Calculated properties

* β-Si$_3$N$_4$(0001) with Cl and NH coverages of 6.0 and 6.0 nm⁻², tetrakis(dimethylamido)hafnium adsorbed, lateral cell area: 1.50 nm²: r2SCAN+rVV10 Δμ$_z$ of the cell on adsorption, with z along the outward normal and positive meaning positive end outward 0.06 e Å, shift in the adsorption energy due to zero-point vibrations 0.03 eV, harmonic-limit adsorption entropy at 250 °C, 1 bar -215 J/(mol K)
* methylated amorphous SiO2 (a model of SiOCH), with 2.8 Si-CH3 and 1.4 OH per nm², carrying the product of O-H* + Mo(cht)(CO)3 → O-Mo(CO)3(cht·H)*, H2 adsorbed, lateral cell area: 1.45 nm²: r2SCAN+rVV10 (remark: one patch of a glass that a learned potential made; the precursor's own reaction is doubtful; the slab may have a lower form) Δμ$_z$ of the cell on adsorption, with z along the outward normal and positive meaning positive end outward -0.03 e Å, shift in the adsorption energy due to zero-point vibrations 0.06 eV, harmonic-limit adsorption entropy at 250 °C, 1 bar -74 J/(mol K)
* a-HfO$_2$ (6.7 OH/nm²), H2O adsorbed on a full inhibitor layer of benzotriazole (bound by benzotriazole + OH* → C6H4N3* + H2O; 4.2 per nm²), lateral cell area: 1.19 nm²: r2SCAN+rVV10 (remark: one patch of a glass that a learned potential made) Δμ$_z$ of the cell on adsorption, with z along the outward normal and positive meaning positive end outward 0.03 e Å, shift in the adsorption energy due to zero-point vibrations 0.10 eV, harmonic-limit adsorption entropy at 250 °C, 1 bar -155 J/(mol K)
* TiN(111), with a full layer of O in the places of the next N, and H on one O in three, carrying the product of O-H* + Ru(acac)2(CO)2 → O-Ru(acac)(CO)2* + Hacac, H2 adsorbed, 1.62 nm² cell: r2SCAN+rVV10 (remark: the precursor's own reaction is doubtful) Δμ$_z$ of the cell on adsorption, with z along the outward normal and positive meaning positive end outward 0.03 e Å, adsorption-induced work function change -0.03 eV, shift in the adsorption energy due to zero-point vibrations 0.04 eV, harmonic-limit adsorption entropy at 250 °C, 1 bar -70 J/(mol K)
* clean (0001) facet of Co, bis(cyclopentadienyl)dimethylhafnium adsorbed, lateral cell area: 0.84 nm²: r2SCAN+rVV10 Δμ$_z$ of the cell on adsorption, with z along the outward normal and positive meaning positive end outward 1.06 e Å, adsorption-induced work function change -2.28 eV, shift in the adsorption energy due to zero-point vibrations -0.02 eV, harmonic-limit adsorption entropy at 250 °C, 1 bar -205 J/(mol K)
* Si(100)-(2×1), with one H on each dimer atom, carrying the product of MoOF4 → MoOF4* (with new covalent bonds, with further changes of bonds), H2 adsorbed, 1.18 nm² cell: r2SCAN+rVV10 (remark: the precursor's own reaction is doubtful) Δμ$_z$ of the cell on adsorption, with z along the outward normal and positive meaning positive end outward 0.40 e Å, shift in the adsorption energy due to zero-point vibrations 0.11 eV, harmonic-limit adsorption entropy at 250 °C, 1 bar -92 J/(mol K)